Calculations on Ga on Sn's site in Zn2SnO4 in P4122 with hybrid DFT (HSE06) yield a nearest-neighbor Ga-O distance (charge state +1) of 1.92 Å, an off-centre displacement of the Ga atom at charge +1 of 0.30 Å, a nearest-neighbor Ga-O distance (charge state -1) of 1.95 Å and an off-centre displacement of the Ga atom at charge -1 of 0.01 Å.
With HSE06 ΔSCF on r²SCAN+rVV10 geometries, we obtain for a surface Si atom (bonded to 2 Si and Ge, and to F of the adsorbate; 0.4 Å below the adsorbate-free surface's top heavy atom) beside reacted ClF3 (split into Cl (on Ge) and 3 × F (on Si)) on (100)-oriented Si$_{0.5}$Ge$_{0.5}$ with a bare surface (tilted dimers, p(2×2) superstructure) (coverage 0.82 × 10¹⁴ cm⁻²) (remark: one random arrangement of the alloy; other products may be lower) an E$_{B}$(Si 2p3/2) (adsorbate-free surface E$_{vac}$ = 0, calibrated to one experimental line) of 104.81 eV and a ΔBE(Si 2p3/2) vs. the substrate peak of 0.58 eV.
With DFT (r2SCAN), we obtain for an O atom (bonded to 2 Ga and 1 Zn; 3.08 Å from the defect) at an O vacancy (charge 0; the missing O was bonded to 2 In and 2 Zn; nearest metals Zn at 1.4 Å, In at 1.8 Å, Zn at 2.3 Å, In at 3.1 Å and Zn at 3.2 Å) in amorphous indium gallium zinc oxide with an atomic ratio of In:Ga:Zn = 1:3:2 (remark: such values missed their lab check; a learned potential made the glass) a C_Q(¹⁷O) of 5.32 MHz and an EFG tensor asymmetry of 0.33.
With ωB97X-D3(BJ), we obtain for the gas-phase insertion PtCl2(CO)2 + GeH2 → Pt(GeH2Cl)Cl(CO)2 an entropy of reaction at 298 K and 1 bar of -153.6 J/(mol K) and a vibrational zero-point term in Δ$_{r}$H of 13.3 kJ mol⁻¹.
With r²SCAN+rVV10, we obtain for CoCp2 adsorbed on fluorinated β-Ga2O3(010), with 2.9 terminal F and 8.7 bridging F per nm² (adsorbed without dissociation, 0.73/nm²) (remark: the surface is metastable, as it has a lower form; a bond of the surface opens) a substrate deformation energy E$_{def}$,sub of 1.69 eV, an adsorbate deformation energy of 0.46 eV, a ΔE$_{int}$ of the deformed adsorbate and slab of -4.14 eV and a nonlocal vdW term of the adsorption energy of -0.48 eV.
Calculations on the N–Sc complex (NO–ScHf) in ordered Hf$_{0.5}$Zr$_{0.5}$O$_{2}$ in Pc, no. 7 (polar orthorhombic phase, Hf and Zr in alternate (001) planes, charge +3, spin 1/2, on the O site with 2 Hf and 1 Zr at a mean 2.11 Å, about C1 symmetry, nucleus: Zr with 7 O at 2.09 to 2.31 Å, 3.06 Å from the atom with the most spin) with r²SCAN on HSE06 geometries yield a ⁹¹Zr quadrupole coupling constant C$_{Q}$ of -42.3 MHz and a net unpaired spin inside the atomic Voronoi polyhedron of 0.011 electrons.
Calculations on rutile TiO$_{2}$ with 1 Ti replaced by B and 1 O by F in a supercell of 16 formula units (lowest-energy configuration found, relaxed to zero stress, space group P1, parent rutile axes with a ≤ b) with DFT-PBEsol (remark: the same calculation in PBEsol on the r2SCAN+rVV10 structure missed its lab check; the rutile cell can't hold a distortion that may lower it) yield an optical relative permittivity parallel to a of 6.64, an ε$_{∞}$ (E ∥ b) of 6.69 and a c-axis electronic dielectric constant of 7.93.
With hybrid DFT (HSE06), we obtain for an O vacancy near the interface of SiO2 on Si3N4 (model 2) (3.2 Å from interface 1 in a-SiO$_{2}$, coordinated by 2 Si) (remark: one site in one model; a metastable level; this method missed its lab check) a Fermi level above the amorphous Si$_{3}$N$_{4}$ VBM at which charge states +2 and +1 have equal formation energy of 0.84 eV, a CTL (+2/+1) depth below the a-Si$_{3}$N$_{4}$ CBM of 3.60 eV, a Fermi level above the amorphous SiO$_{2}$ VBM at which charge states +2 and +1 have equal formation energy of 3.55 eV and a CTL (+2/+1) depth below the a-SiO$_{2}$ CBM of 3.92 eV.